Computed values

r2SCAN+rVV10 predicts that P3121 Te(10-10) on Imma Zn2SnO4(010) [spinel (110)] has a work of separation of 0.76 J/m^2, a shortest interatomic distance across the interface of 2.18 angstrom and an interface dipole of -0.09 eV.
a dielectric-dependent hybrid with spin–orbit coupling gives a K<sub>0.5</sub>Ag<sub>0.5</sub>Ta<sub>0.5</sub>Nb<sub>0.5</sub>O<sub>3</sub>/LaGaO<sub>3</sub> heterostructure on K<sub>0.5</sub>Ag<sub>0.5</sub>Ta<sub>0.5</sub>Nb<sub>0.5</sub>O<sub>3</sub>(001) (remark: this method failed a lab check: barrier for electrons) a conduction-band edge of the second layer above that of the first layer of 2.112 eV.
DFT (r2SCAN) gives an α-FeSi<sub>2</sub>/ZnSe(001) Schottky contact an interfacial energy γ of 1.56 J/m^2.
r2SCAN with HSE06 band edges predicts that a crystalline Zr<sub>3</sub>WN<sub>4</sub> gate on Al<sub>2</sub>O<sub>3</sub>, with 2 interfacial O atoms per nm² (remark: a learned potential made the glass; doubtful) has a Schottky barrier to the valence band of 4.504 eV.
r2SCAN+rVV10 with HSE06 band edges gives Pd(111)/MgTiO<sub>3</sub>(10−14) a Schottky barrier to the conduction band of 1.68 eV.
r2SCAN+rVV10 predicts that Sn(100)/Mo<sub>2</sub>N(001) has a work of separation of 2.04 J/m^2, an effective work of adhesion min(W<sub>sep</sub>, 2γ_metal) of 1.19 J/m^2, a contact angle of 0 deg and a film–substrate separation of 2.46 angstrom.
DFT (r2SCAN) predicts that an Ag<sub>3</sub>Os gate on Al<sub>2</sub>O<sub>3</sub> (remark: a learned potential made the glass) has a work function of the separated electrode of 4.090 eV and a work of separation W<sub>sep</sub> without relaxation of 0.562 J/m^2.
r2SCAN+rVV10 with HSE06 band edges gives the CsCl-type HoHg(100)/tetragonal Sr<sub>3</sub>SiO<sub>5</sub>(101) contact (remark: this method failed a lab check: a barrier's change between two metals on one substrate; 4f levels left out) a Schottky barrier to the conduction band of 1.48 eV and a Schottky barrier to the valence band of 4.13 eV.
DFT (r2SCAN) predicts that a Sc<sub>3</sub>Pt gate on SiO<sub>2</sub> (remark: a learned potential made the glass) has a WF_eff of 3.255 eV, a work function of the separated electrode of 3.037 eV and a work of separation W<sub>sep</sub> without relaxation of 3.001 J/m^2.
dielectric-dependent PBE0 predicts that a film of Sm<sub>0.8</sub>Zr<sub>0.2</sub>O<sub>1.16</sub>N<sub>0.29</sub> on 4H-SiC (remark: a learned potential made the glass; 4f levels left out) has a calculated band gap of the dielectric of 4.072 eV.
r2SCAN+rVV10 predicts that monoclinic SrBi<sub>2</sub>O<sub>4</sub>(100) deposited on cubic ZnGa<sub>2</sub>O<sub>4</sub>(110) has a work of separation of 0.84 J/m^2, a shortest interatomic distance across the interface of 1.91 angstrom and an interface dipole of -1.25 eV.
r2SCAN with HSE06 band edges predicts that crystalline Mo3Au on amorphous ZrO2 with 4.5 O/nm² between them (remark: a learned potential made the glass; doubtful) has a Schottky barrier to the valence band of 3.221 eV.
r2SCAN+rVV10 gives α-Al(100) deposited on tetragonal Cu<sub>2</sub>WS<sub>4</sub>(001) (remark: this method failed a lab check: work of separation) a work of separation of 0.49 J/m^2.
r2SCAN+rVV10 gives fcc Ni(110) deposited on rhombohedral Ni<sub>3</sub>Se<sub>2</sub>(01-12) a work of separation of 3.00 J/m^2, a shortest interatomic distance across the interface of 2.35 angstrom and a contact potential across the interface of -0.59 eV.
r2SCAN+rVV10 gives rhombohedral CaCO<sub>3</sub>(10-14) deposited on orthorhombic ZnSiN<sub>2</sub>(010) a work of separation of 1.17 J/m^2, a shortest interatomic distance across the interface of 1.74 angstrom and an interface dipole of -1.34 eV.
r2SCAN+rVV10 gives P63mc ZnS(10-10) [4H polytype] on I4/mcm SrS2(100) a work of separation of 0.72 J/m^2, a shortest interatomic distance across the interface of 2.29 angstrom and an interface dipole of 0.53 eV.
dielectric-dependent PBE0 gives amorphous Al0.5Si0.5O1.27N0.32 on monolayer MoSe2 (remark: a learned potential made the glass; this method failed its lab check) a calculated band gap of the dielectric of 6.892 eV.
r2SCAN+rVV10 predicts that I41/a BaMoO4(001) on F-43m AlP(100) has a work of separation of 1.40 J/m^2, a shortest interatomic distance across the interface of 1.85 angstrom and an interface dipole of -2.28 eV.
DFT (r2SCAN) predicts that phosphorus substituted for arsenic at the interface of In<sub>0.25</sub>Ga<sub>0.75</sub>As grown on GaAs(001) (sheet concentration of 1.56×10¹⁴ atoms/cm²) has an energy difference ΔE (As site in the bulk-like region of GaAs minus main interfacial site) of 0.01 eV, an E(As site, 8th atomic layer of GaAs) − E(main interface site) of 0.01 eV, a ΔE vs. main interface site (As site, GaAs atomic layer 4) of 0.01 eV, an E(As site, 2nd GaAs atomic layer) − E(main interface site) of 0.01 eV, a ΔE vs. main interface site (As site, In<sub>0.25</sub>Ga<sub>0.75</sub>As atomic layer 1) of 0.00 eV and an energy difference ΔE (As site in the bulk-like region of In<sub>0.25</sub>Ga<sub>0.75</sub>As minus main interfacial site) of 0.00 eV.
r2SCAN+rVV10 with HSE06 band edges gives a film of TiSi2(021) (Cmcm) on orthorhombic LaCrO3(001) (remark: this method failed a lab check: a barrier's change between two metals on one substrate) a Schottky barrier to the conduction band of 1.87 eV and a Schottky barrier to the valence band of 2.54 eV.
r2SCAN+rVV10 gives Ag(001)/rutile-structured GeO<sub>2</sub>(101) a film–substrate separation of 1.53 angstrom.
r2SCAN+rVV10 with HSE06 band edges predicts that a MoSTe/phosphorene heterobilayer has a conduction-band edge of the top layer above that of the bottom layer of 0.511 eV.
r2SCAN+rVV10 gives pyrochlore La<sub>2</sub>Zr<sub>2</sub>O<sub>7</sub>(110) deposited on cubic GaAs(110) a work of separation of 0.82 J/m^2, a shortest interatomic distance across the interface of 1.90 angstrom and an interface dipole of -1.84 eV.
r2SCAN+rVV10 predicts that cubic Ir(110) deposited on tetragonal KrF<sub>2</sub>(101) has a shortest interatomic distance across the interface of 1.91 angstrom and an interface dipole of -1.35 eV.
r2SCAN+rVV10 with HSE06 band edges predicts that a SnS/PdSe<sub>2</sub> heterobilayer has a conduction-band edge of the top layer above that of the bottom layer of 0.555 eV.
r2SCAN+rVV10 predicts that monoclinic ZrS<sub>3</sub>(001) deposited on monoclinic HfSe<sub>3</sub>(001) has a work of separation of 0.33 J/m^2, a shortest interatomic distance across the interface of 3.72 angstrom and an interface dipole of 0.01 eV.
r2SCAN+rVV10 gives single-layer MoS<sub>2</sub> on a Cu(100) electrode an ideal work of separation (unrelaxed) of 1.091 J/m^2, a vertical separation d<sub>z</sub> at the interface of 2.243 angstrom, a contact work function of 4.677 eV and a vacuum level with the sheet relative to that without it of 0.109 eV.
r2SCAN with HSE06 band edges gives a TiSi<sub>2</sub>/β-Ga<sub>2</sub>O<sub>3</sub>(010) Schottky contact (remark: this method failed its lab check) a Schottky barrier to the conduction band of 0.24 eV and a Schottky barrier to the valence band of 3.94 eV.
r2SCAN+rVV10 gives P4/mmm BaNb7O9(001) on Pm-3m TbMg(100) a work of separation of 2.40 J/m^2, a shortest interatomic distance across the interface of 2.26 angstrom and a contact potential across the interface of 0.22 eV.
r2SCAN+rVV10 gives orthorhombic PbZrO<sub>3</sub>(001) (distorted by relaxation) deposited on cubic VN(100) (remark: this method missed its lab check) a film material's bulk k-value (static, out-of-plane) of 89.1 and a bulk high-frequency dielectric constant of the film material along the film normal of 5.72.
DFT (r2SCAN) predicts that Ca5Ge3 on Si(110) has an interfacial energy γ of 0.52 J/m^2.
r2SCAN+rVV10 predicts that Cmcm ScGe2(021) on Pnma ThSe2(001) has a shortest interatomic distance across the interface of 2.54 angstrom and an interface dipole of 0.35 eV.